ωB97M-V/SMD//B3LYP-D4 gives the aqueous oxidation of the Si-H bond of Si(OH)-H on an edge of a ten-atom cage cut from silicon and capped with H, as on a (100) face (a cluster model of silicon) by peracetic acid (3 further explicit waters, etchant at 1 mol/L, an alternative to the lowest path found, one-step oxidation) (remark: this method missed its lab check; probably too high, as this functional overestimates saddles with a long O-O bond) a ΔG‡ at 25 °C (maximum rise in G from the reactants or any prior minimum) of 125.5 kJ mol⁻¹.
r2SCAN+rVV10 predicts that rutile TiO2 with 2 Al for Ti and 1 O vacancy in 16 formula units (lowest arrangement found, (101) film at +2% biaxial strain, space group P1) (remark: not checked against measurements; the rutile cell can't hold a distortion that may lower it; for one orientation of the dopants) has an oxygen character of the valence-band-edge states of 0.97, a Ti contribution to the conduction band minimum of 0.94 and an O contribution to the conduction band minimum of 0.06.
r²SCAN gives V<sub>Zr</sub>-mediated Ti<sub>Zr</sub> diffusion in baddeleyite (ZrO<sub>2</sub>) (path: the lowest for long-range travel along one line, charge -4) (remark: a rival form or path lies close; not checked against measurements) a pressure derivative of the migration barrier, dE_m/dP of 0.0 Å³, a ∂E<sub>m</sub>/∂ε<sub>biax</sub> in the (001) plane, tensile strain positive of -102 meV/% and a strain derivative of the migration barrier for uniaxial stress along [100] (tensile strain positive) of 4 meV/%.
r2SCAN+rVV10 gives tricarbonyl(trimethylenemethane)ruthenium adsorbed on a full inhibitor layer of 3-hexyne (bound by hexyne → C6H9* + ½ H2; 3.2 per nm²), less one molecule per cell, on bare Ru(0001) (1.57 nm² cell) a closest H···H contact between the adsorbed molecule and the inhibitor layer of 2.08 Å, a vertical position of the precursor's Ru atom relative to the topmost non-hydrogen atom of the unperturbed layer, positive above of 2.1 Å and a sum of the Bader net atomic charges over the adsorbed molecule of -0.02 e.
r2SCAN-D4//PBE0-D3(BJ) gives the gas-phase reaction InCl(OiPr)2 → In(OiPr)2 + Cl (remark: not checked against measurements) a bond dissociation energy at 298 K (as an enthalpy) of 361.2 kJ mol⁻¹.
LDA on r2SCAN+rVV10 geometries gives substitutional H_O defect at the (010) 180° domain wall of Pca2_1 HfO<sub>2</sub> (with the tetragonal pattern reversed and the polar layers in register, which is locally Pbca, charge +1, defect at (0.25, 0.75, 0.25) of the non-polar parent's cell, 3-fold O site, one defect per 53 Å² of wall, wall moving with oxygen crossing the cation plane) (remark: not checked against measurements) a domain-wall propagation barrier in the absence of the defect, at equal wall area of 0.840 eV.
ωB97M-V//ωB97X-D3(BJ) gives the gas-phase dissociative ionization e⁻ + GaBr3(thf) → GaBr3 + THF⁺ + 2 e⁻ (thf: tetrahydrofuran) (remark: not checked against measurements) a thermodynamic threshold (T = 0 K) of 10.39 eV.
r2SCAN+rVV10 gives the reaction O-H* + SiH2(NEt2)2 → O-SiH2(NEt2)* + HNEt2 (first ligand exchange) on Si(100)-(2×1):OH,H with one OH and one H per dimer and the OH groups aligned along one side of the row (1.18 nm² cell) a d(Si-O) of the new bond, product of 1.64 Å.
r2SCAN+rVV10 gives HF adsorption on AlN(0001) with F coverage of three quarters relative to the top Al atoms (coverage 1.00 per nm², intact) (remark: partly dissociated, with a bond stretched by over 18%; the slab has an unscreened polarization field; a bond of the surface opens) a Bader charge on the adsorbate (net, positive for electron loss) of -0.08 e and a vacuum level shift upon adsorption of 0.59 eV.
GGA-PBEsol gives tetragonal (P42/nmc) Hf0.5Zr0.5O2 with Yb on 12.5% of the cation sites and compensating vacancies on 3.12% of the O sites (stress-free, one quasi-random Hf14Zr14Yb4O62 cell) (remark: not checked against measurements; the tetragonal cell is distorted, and is tetragonal only on average) an average high-frequency dielectric constant ε<sub>∞</sub> of 5.23.
r2SCAN+rVV10//rev-vdW-DF2 gives the elementary step AlH(CH<sub>3</sub>)<sub>2</sub>Br* + TiBr<sub>3</sub>* → Ti(CH<sub>3</sub>)Br<sub>3</sub>* + AlH(CH<sub>3</sub>)Br* on the Al-terminated (110) surface of γ-TiAl (remark: this method puts whole depositions too far uphill; a bond is so stretched that an adsorbate may be little more than its pieces; the energy of spin polarization is rev-vdW-DF2's; the slab's lower magnetic state isn't used) an energy change of the surface reaction, each species adsorbed on its own of -0.30 eV.
harmonic transition-state theory on RPBE//rev-vdW-DF2 predicts that the bond scission of adsorbed SiHCl that gives SiH* and Cl* on tungsten (110) has a lg(k<sub>fwd</sub>/s⁻¹) at 200 °C of 4.0, a lg(k<sub>fwd</sub>/s⁻¹) at 300 °C of 5.4, a lg(k<sub>fwd</sub>/s⁻¹) at 400 °C of 6.4 and a log10 k<sub>b</sub> (s⁻¹ per site, unit coverages) at 300 °C of 1.2.
r2SCAN on r2SCAN+rVV10 geometries gives an S atom (bonded to 2 C, and to Cu of the surface) of intact adsorbed thiophene on pristine Cu(111) (coverage 1.14 per nm²) a ground-state QTAIM charge of S of 0.22 e, a Bader charge of S with the core hole (hole charge included) of -0.07 e and a gain in QTAIM electron population of the adsorbate due to the core hole (exaggerates the charge transfer) of 0.68.
r2SCAN+rVV10 predicts that the etch step (*Si)2GeCl2 + Cl(g) → (*Si)GeCl3 + *Si• (Cl• breaking the Ge-Si back bond, from the Ge side; once the site has reacted with 1 Cl2) on Si<sub>0.5</sub>Ge<sub>0.5</sub>(100)-(2×1), with one Cl on each dimer atom (at a site where one Ge atom starts bonded to Cl at 2.14, Cl at 2.24, Si at 2.37, Si at 2.46 Å, 1.22 nm² cell) (remark: includes the strain of a crowded layer; its electronic state is in doubt; one random arrangement of the alloy; the etchant has already bound at the start; the saddle may be that of another motion) has a germanium-chlorine distance in the transition-state geometry, for the bond that forms of 2.81 Å, a germanium-silicon distance in the transition-state geometry, for the bond that breaks of 2.56 Å and a lower bound on ν‡, the imaginary frequency at the saddle point of 67 cm⁻¹.
r2SCAN on r2SCAN+rVV10 geometries gives one Ar atom in amorphous HfSiO4 (at one cell's lowest site, centred 3.32 Å from the nearest atom of the undisturbed glass, closest contact Ar to O 3.37 Å) (remark: not checked against measurements; a learned potential made the glass) an energy of solution from the gas phase (negative if energetically favourable) of -0.10 eV.
PBE0-D3(BJ) gives the gas-phase reaction GeF4 + H2S → GeF3(SH) + HF an absolute value of the TS imaginary frequency of 815 cm⁻¹, an internuclear distance of the partially broken S-H bond in the activated complex of 1.511 Å, an internuclear distance of the partially broken Ge-F bond in the activated complex of 1.927 Å, a d(F-H) of the forming bond in the transition state of 1.306 Å and a d(Ge-S) of the forming bond in the transition state of 2.370 Å.
CCSD(T)//ωB97X-D3(BJ) gives the gas-phase electron-impact dissociative ionization e + SnOCl2 → SnCl2⁺ + O + 2e (remark: not checked against measurements) a thermodynamic threshold (T = 0 K) of 12.39 eV.
r2SCAN-D4/SMD//B3LYP-D4 gives aqueous germanium–germanium bond oxidation in the GeHF<sub>2</sub>–GeH<sub>3</sub> cluster model of Ge with peracetic acid as the oxidant (3 further explicit waters, etchant at 1 mol/L, multistep oxidation) (remark: this method missed its lab check; in ωB97M-V/SMD it lies below a neighboring minimum, so is no barrier from that side) a relative Gibbs energy of TS1 (Ge-O bond forming and H transfer, 25 °C, separated reactants taken as zero) of 20.2 kJ mol⁻¹.
transition-state theory on ωB97M-V//r2SCAN+rVV10 gives the reaction O-H* + HfCp(NMe2)3 → O-Hf(C5H5)(NMe2)2* + HNMe2 (HfCp(NMe2)3 = (cyclopentadienyl)tris(dimethylamido)hafnium) at a full inhibitor layer of butylphosphonic acid (bound by BuPO3H2 + OH* → PC4H10O3* + H2O; 3.3 per nm²) on amorphous HfO2 with 6.7 OH per nm² (1.19 nm² cell, gas at 10 Pa) (remark: not checked against measurements; from a constrained structure, not a true saddle; one patch of a glass that a learned potential made; with estimated vibrations) a log10 of the first-order rate constant for reaction of the adsorbed species, in s⁻¹, at 250 °C of -36.8.
HSE06-D3//r2SCAN+rVV10 gives pyridine adsorbed on fluorinated bixbyite Y2O3(111), with 3.1 bridging F per nm² (coverage 0.52 per nm², intact) (remark: not checked against measurements) a binding energy to the surface (negative if bound) of -1.48 eV.
HSE06 ΔSCF on r2SCAN geometries predicts that a defect pair of an oxygen vacancy and substitutional sulfur on the oxygen site in monoclinic Ga<sub>2</sub>O<sub>3</sub> (charge +2, on the O site with 4 Ga at 1.87 to 2.07 Å and the O site with 3 Ga at 1.84 to 1.94 Å, atom: S with 4 Ga at 2.23 to 2.85 Å and 4 O at 2.81 to 2.85 Å, part of the defect) (remark: such values missed their lab check, which had only other elements) has a S 2p XPS chemical shift vs. S on the O site (q = 0) of 0.95 eV.
RPBE ΔSCF on r2SCAN+rVV10 geometries gives a C atom (in C4H10Ga; bonded to 3 H and C; C-C 1.53 Å) of reacted GaEt3 (split into C4H10Ga (on Mo) and C2H5 (on Mo)) on pristine Mo(110) (coverage 0.89 per nm²) (remark: not checked against measurements; other products may be lower; a charge-transfer final state, so the main line may lie higher) a C 1s binding energy shift relative to C bonded to 3 H and C in gas-phase triethylgallium, after adding the work function of the adsorbate-free surface of -1.09 eV.
ωB97X-D3(BJ) gives the reactant-complex minimum on the gas-phase potential energy surface for the oxidative addition Mo(CO)5 + H2O → MoH(OH)(CO)5 (singlet state) a r_O–H (bond cleaved in the reaction) of 0.97 Å, an O-H MBO (bond broken on reaction) of 0.97, a Mo–O separation for the bond created by the reaction of 2.36 Å, a Mo-O Mayer bond order (bond formed by the reaction) of 0.25, a Mo–H separation for the bond created by the reaction of 2.88 Å and a Mo-H Mayer bond order (bond formed by the reaction) of 0.00.
r²SCAN gives a free-standing (100) slab, 1.05 nm thick, of Ir-Al compound IrAl (Pm-3m, no. 221) (7 atomic layers, both faces Al-terminated, 300 K, current along [010], by projection on atomic spheres) (remark: magnetic here, unlike the bulk, perhaps spuriously) a fraction of the ballistic conductance carried by layer 1 from the top (Al) of 9.8 %, a fraction of the ballistic conductance carried by layer 2 from the top (Ir) of 28.5 %, a fraction of the ballistic conductance carried by layer 3 from the top (Al) of 1.5 % and a fraction of the ballistic conductance carried by layer 4 from the top (Ir) of 20.4 %.